First-principles data

Compound & Space group & Method & Cell volume per atom [Å3/atom] \\
\hline
Zn3SSeTe & P3m1 & DFT-PBEsol & 23 \\